According to r2SCAN+U, Ba2CoO4 (space group P21/c, no. 14) has a D_calc of 5.56 g/cm3 and a decomposition energy ΔEd (compound minus competing phases) of -19 meV per atom.
At the r2SCAN+rVV10 level, vanadium monosulfide (VS) (space group P42/mcm, no. 132) shows a D_calc of 4.31 g/cm3, a decomposition energy ΔEd (compound minus competing phases) of 144 meV per atom and an atomization energy per atom of 5.20 eV atom⁻¹. When VS (phase not stated) is measured, the density is 4.89 g/cm³.
At the DFT (r2SCAN) level, GeSi2 (space group P-6m2, no. 187) shows a D_calc of 3.40 g/cm3, a decomposition energy ΔEd (compound minus competing phases) of 25 meV per atom and an atomization energy per atom of 4.38 eV atom⁻¹.
At the DFT (r2SCAN) level, Mn4MoN5 (space group R3m, no. 160) shows a D_calc of 6.75 g/cm3, a decomposition energy ΔEd (compound minus competing phases) of 10 meV per atom, an atomization energy per atom of 4.85 eV atom⁻¹ and a DOS at the Fermi level of 0.24 per eV per atom.
At the DFT (r2SCAN) level, thorium(IV) nitride (Th3N4) (space group R-3m, no. 166) shows a D_calc of 10.50 g/cm3, a decomposition energy ΔEd (compound minus competing phases) of -234 meV per atom and an atomization energy per atom of 7.12 eV atom⁻¹. Experimentally, it has a density of 10400 kg/m³ (hexagonal).
According to DFT (r2SCAN), zinc cyanamide (ZnCN2) (space group I-4m2, no. 119) has a D_calc of 3.36 g/cm3, a decomposition energy ΔEd (compound minus competing phases) of 5 meV per atom and an atomization energy per atom of 4.80 eV atom⁻¹.
At the DFT (r2SCAN) level, MgGaAl (space group Pnma, no. 62) shows a D_calc of 3.68 g/cm3, a decomposition energy ΔEd (compound minus competing phases) of -4 meV per atom, an atomization energy per atom of 2.84 eV atom⁻¹ and a DOS at the Fermi level of 0.28 per eV per atom.
According to DFT (r2SCAN), RbSc4Zr2B10O2 (space group P-6m2) has a D_calc of 4.65 g/cm3, a decomposition energy ΔEd (compound minus competing phases) of 53 meV per atom, an atomization energy per atom of 6.39 eV atom⁻¹ and a DOS at the Fermi level of 0.14 per eV per atom.
At the DFT (r2SCAN) level, pseudobrookite-type Sc2TiO5 shows a D_calc of 3.62 g/cm3, a decomposition energy ΔEd (compound minus competing phases) of 8 meV per atom and an atomization energy per atom of 7.01 eV atom⁻¹.
At the DFT (r2SCAN) level, Zr4Hg2C3 (space group P-3m1, no. 164) shows a D_calc of 9.09 g/cm3, a decomposition energy ΔEd (compound minus competing phases) of -17 meV per atom, an atomization energy per atom of 5.97 eV atom⁻¹ and a DOS at the Fermi level of 0.19 per eV per atom.
At the r2SCAN+rVV10 level, barium superoxide (Ba(O2)2) (space group C2/m, no. 12) (non-spin-polarized) shows a D_calc of 4.88 g/cm3 and an atomization energy per atom of 4.02 eV atom⁻¹.
At the DFT (r2SCAN) level, CsScZr2SbTe (space group P4mm) shows a D_calc of 5.79 g/cm3, a decomposition energy ΔEd (compound minus competing phases) of 145 meV per atom, an atomization energy per atom of 4.30 eV atom⁻¹ and a DOS at the Fermi level of 0.13 per eV per atom.